Simulation summary

Compound; Symmetry; Method; Remark; Energy of mixing from Zn5Se2Te3 and Hg5Se2Te3 in the Imm2 structure [meV/atom]
Hg4Se2Te3Zn; #8; r2SCAN; -; 4.670
Zn2Hg3Se2Te3; Cm; optB88-vdW; doubtful: it includes the strain energy of another functional's geometry; -3.120